Calculated properties

With r2SCAN+rVV10, we obtain for a vacuum-separated ZrO2 (101) slab containing 5 cation planes and constructed from the tetragonal structure (space group P42/nmc) (hkl in the 3.6 × 3.6 × 5.2 Å cell setting, O → 2 F substitution at a coverage of 2 per 45 Å² on each surface) (remark: not checked against measurements) a surface energy γ (mean of both faces, relative to the crystal and free HF and H2O at 0 K) of -0.14 J/m², a formation energy relative to bulk monoclinic P21/c and gas-phase HF and H2O at 0 K of 22.1 meV per cation, an energy of the parent bulk crystal relative to the bulk monoclinic (P21/c) phase of 60.9 meV per cation, a surface reaction energy for HF on the bare film, per O swapped for 2 F with H2O eliminated (negative if downhill) of -2.267 eV, a magnitude of the vacuum potential step across the slab of 0.00 eV and an ionisation potential shift relative to the clean slab (measured from the bulk valence band maximum, averaged over the two faces) of 1.52 eV.